Computed values

PBEsol gives FeSi (iron monosilicide) [Fm-3m, #225] (remark: not the ground state) a formation energy from the elements of 0.21 eV/atom. Experiment gives FeSi (P213) a formation enthalpy of -80.3 kJ/mol (298 K).